First-principles data

PBEsol run on monoclinic Au7Ag3 in #12 finished: density of states N(E) averaged over approximately EF ± 0.4 eV = 0.265 states/eV per atom
LDA run on CoPt5, (110)-oriented film, about 8 Å thick ({100} on the underlying cubic axes), with Ni for the outermost Co finished: total magnetic moment per atom = 0.33 Bohr magnetons per atom
PBEsol run on half-Heusler TiPtGe, substitutional iridium on the germanium site (Ir_Ge), 1 in 8 finished: substitution energy = 3.45 eV
r²SCAN+D3(BJ) run on VNi2Te3 in P21/m, sheet, 2 layers finished: theoretical band gap = 0.00 eV
PBEsol run on LaPdGaAl in R3m, (11-20) surface, 4.2 Å film finished: γ_surf = 1.34 J m-2
HISS run on hexagonal Zr2NiZn3(10-10) in #194, 13.2 Å film finished: theoretical band gap = 0.00 eV
HSE12 run on cubic ordered SrMg0.5Zn0.5 in #225, substitutional lithium on the magnesium site (Li_Mg), 1 in 8 finished: density of states N(E) averaged over approximately EF ± 0.4 eV = 0.660 states/eV per atom
r²SCAN+D3(BJ) run on rhombohedral ScBr3 in #148, 2D form, 3 layers finished: ionization potential = 7.58 eV
PBEsol run on hexagonal RhNi3(0001) in #194, 6.1 Å film finished: γ_surf = 2.20 J m-2
r2SCAN run on rhombohedral TaNbMo2C3 in #160, neutral carbon vacancy (V_C) (next to 3 Mo and 3 Nb), 28-atom cell, from the pure elements finished: ΔEf = -0.16 eV
r2SCAN run on monoclinic wolframite ScNbO4, substitutional lead on the scandium site (Pb_Sc), 1 in 4 finished: length of lattice vector a = 4.888 angstrom, b = 5.742 angstrom, c = 5.152 angstrom, average distance from the impurity site to the 6 nearest atoms = 2.289 angstrom, change in average atomic volume = 3.499 %
PBEsol+DMFT run on CrMoAs2 in Pmc21, (110) surface, 8.7 Å film finished: theoretical band gap = 0.00 eV
HSE06 run on trigonal Ni2In3 in #164, substitutional titanium on the indium site (Ti_In) (11-fold site), 1 in 18 finished: density of states N(E) averaged over approximately EF ± 0.4 eV = 0.284 states/eV per atom
PBEsol run on KSrBi, (10-10)-oriented film, about 10 Å thick, with P for the outermost Bi finished: vacuum work function = 3.19 eV
r2SCAN run on trigonal Fe3Co4Ge2 in #164 finished: length of lattice vector a = 4.019 angstrom, c = 7.474 angstrom
PBEsol run on monoclinic Ag3Te2 in #3 finished: density of states N(E) averaged over approximately EF ± 0.4 eV = 0.448 states/eV per atom